DFT results

Calculations on LaYNb2O8 [P2] with MACE-MPA-0 (machine-learned potential) yield a transverse wave speed c_T in a polycrystalline solid of 3.145 km/s and a Debye characteristic temperature from elastic data of 441.2 K.
Calculations on Sc3AlO6 [#146] with rigid-ion Morse (force field) yield a transverse wave speed c_T in a polycrystalline solid of 5.129 km/s and a Debye characteristic temperature from elastic data of 769.0 K.
With PET-OMat-S (machine-learned potential), we obtain for Pt4Bi3Sb5 [R3] a transverse wave speed c_T in a polycrystalline solid of 1.842 km/s and a Debye characteristic temperature from elastic data of 211.1 K.
Calculations on BaSrFe4P3Br3 [#38] with PET-OMat-S (machine-learned potential) yield a transverse wave speed c_T in a polycrystalline solid of 1.844 km/s and a Debye characteristic temperature from elastic data of 216.1 K.
With PET-OMat-S (machine-learned potential), we obtain for Na3InCo2O6 [C2/m] a transverse wave speed c_T in a polycrystalline solid of 3.605 km/s and a Debye characteristic temperature from elastic data of 539.1 K.
With PET-OMat-S (machine-learned potential), we obtain for CuNi3Zn4 [#139] a transverse wave speed c_T in a polycrystalline solid of 2.551 km/s and a Debye characteristic temperature from elastic data of 369.5 K.
With SevenNet-l3i5 (machine-learned potential), we obtain for Rb2Cd8AsP5 [#10] a transverse wave speed c_T in a polycrystalline solid of 1.758 km/s and a Debye characteristic temperature from elastic data of 195.2 K.
With DFT-PBEsol, we obtain for ordered Na0.25Li0.75I [#221] a transverse wave speed c_T in a polycrystalline solid of 1.761 km/s and a Debye characteristic temperature from elastic data of 192.3 K.
With MACE-MPA-0 (machine-learned potential), we obtain for YSc4AlN6 [Cm] a transverse wave speed c_T in a polycrystalline solid of 5.274 km/s and a Debye characteristic temperature from elastic data of 764.6 K.
Calculations on PdPt3S4 [#69] with MACE-MPA-0 (machine-learned potential) yield a transverse wave speed c_T in a polycrystalline solid of 1.736 km/s and a Debye characteristic temperature from elastic data of 218.3 K.
With MACE-MPA-0 (machine-learned potential), we obtain for Ga4AlIn3O12 [#146] a transverse wave speed c_T in a polycrystalline solid of 3.426 km/s and a Debye characteristic temperature from elastic data of 513.9 K.
Calculations on MgHg2Zn3O6 [#5] with MACE-MPA-0+D3(BJ) (machine-learned potential) yield a transverse wave speed c_T in a polycrystalline solid of 1.874 km/s and a Debye characteristic temperature from elastic data of 263.0 K.
Calculations on Y3ScIn2N6 [#47] with MACE-MPA-0 (machine-learned potential) yield a transverse wave speed c_T in a polycrystalline solid of 4.047 km/s and a Debye characteristic temperature from elastic data of 557.0 K.
With Stillinger-Weber (force field), we obtain for Cd4ZnSe3S2 [#8] a transverse wave speed c_T in a polycrystalline solid of 2.561 km/s and a Debye characteristic temperature from elastic data of 288.1 K.
Calculations on Hf2MnAs2 [#8] with SevenNet-l3i5 (machine-learned potential) yield a transverse wave speed c_T in a polycrystalline solid of 1.821 km/s and a Debye characteristic temperature from elastic data of 233.4 K.
Calculations on Na2Se2S [Cmc21] with PET-OMat-S+D3(BJ) (machine-learned potential) yield a transverse wave speed c_T in a polycrystalline solid of 1.934 km/s and a Debye characteristic temperature from elastic data of 226.8 K.
With MACE-MPA-0 (machine-learned potential), we obtain for MgCd3Pb2O8 [#166] a transverse wave speed c_T in a polycrystalline solid of 2.274 km/s and a Debye characteristic temperature from elastic data of 312.1 K.
Calculations on Zn2Al3CrS8 [#166] with PET-OMat-S (machine-learned potential) yield a transverse wave speed c_T in a polycrystalline solid of 3.511 km/s and a Debye characteristic temperature from elastic data of 443.2 K.
With MACE-MPA-0+D3(BJ) (machine-learned potential), we obtain for YGa2Sc9N12 [#12] a transverse wave speed c_T in a polycrystalline solid of 5.306 km/s and a Debye characteristic temperature from elastic data of 781.3 K.
Calculations on NaAg3Ta2Sb2O12 [#146] with SevenNet-0 (machine-learned potential) yield a transverse wave speed c_T in a polycrystalline solid of 3.067 km/s and a Debye characteristic temperature from elastic data of 442.1 K.
With PET-OMat-S (machine-learned potential), we obtain for Cu3VSe3S [#160] a transverse wave speed c_T in a polycrystalline solid of 2.081 km/s and a Debye characteristic temperature from elastic data of 247.4 K.
With DFT-PBEsol, we obtain for Ti2N2O [#9] a transverse wave speed c_T in a polycrystalline solid of 4.635 km/s and a Debye characteristic temperature from elastic data of 710.2 K.
Calculations on Rh2CoNiTi2Al2 [#65] with PET-OMat-S (machine-learned potential) yield a transverse wave speed c_T in a polycrystalline solid of 2.877 km/s and a Debye characteristic temperature from elastic data of 403.2 K.
Calculations on NaLiTa2O6 [#146] with DFT-PBEsol yield a transverse wave speed c_T in a polycrystalline solid of 2.388 km/s and a Debye characteristic temperature from elastic data of 347.1 K.
Calculations on SnSiGeO6 [#1] with rigid-ion Morse (force field) yield a transverse wave speed c_T in a polycrystalline solid of 1.912 km/s and a Debye characteristic temperature from elastic data of 246.6 K.
With MACE-MPA-0 (machine-learned potential), we obtain for Ga2AlInO6 [R3] a transverse wave speed c_T in a polycrystalline solid of 3.745 km/s and a Debye characteristic temperature from elastic data of 571.6 K.
Calculations on Hf5ZrN4 [Pm] with PET-MAD-S 1.6 (machine-learned potential) yield a transverse wave speed c_T in a polycrystalline solid of 3.056 km/s and a Debye characteristic temperature from elastic data of 419.0 K.
Calculations on MnCrFe8B4Si2 [#87] with PET-OMat-S (machine-learned potential) yield a transverse wave speed c_T in a polycrystalline solid of 4.095 km/s and a Debye characteristic temperature from elastic data of 633.0 K.
Calculations on Cd3ZnSeSTe2 [Cm] with Stillinger-Weber (force field) yield a transverse wave speed c_T in a polycrystalline solid of 2.165 km/s and a Debye characteristic temperature from elastic data of 235.3 K.
With DFT-PBEsol, we obtain for Li2LuBiS4 [#12] a transverse wave speed c_T in a polycrystalline solid of 2.379 km/s and a Debye characteristic temperature from elastic data of 290.1 K.
With MACE-MPA-0 (machine-learned potential), we obtain for In2Al2As3Sb [Amm2] a transverse wave speed c_T in a polycrystalline solid of 2.279 km/s and a Debye characteristic temperature from elastic data of 250.5 K.
Calculations on Fe3Cu [Pm-3m] with EAM (force field) yield a transverse wave speed c_T in a polycrystalline solid of 2.029 km/s and a Debye characteristic temperature from elastic data of 297.2 K.